{"compound": "Sc7Ni2Te2", "space_group": "Imm2", "method": "r2SCAN", "remark": "doubtful: it includes the strain energy of another functional's geometry", "formation enthalpy [eV/atom]": -0.70}
{"compound": "Ge5STe4", "space_group": "R-3m", "method": "MACE-MPA-0 (machine-learned potential)", "formation enthalpy [eV/atom]": -0.10}